Calculated properties

compound	case	method	remark	decimal logarithm of the equilibrium constant K at 25 °C
aqueous reaction [SiO(OH)3]⁻ + C9H7NO → [Si(C9H6NO)(OH)4]⁻	ligand, in any protonation state: 8-hydroxyquinolinate	PBE0-D3(BJ)/SMD//B3LYP-D4 with 12 explicit outer waters	not checked against measurements, and ωB97M-V/SMD's mean absolute error on binding constants is 2.5 log units	-3.6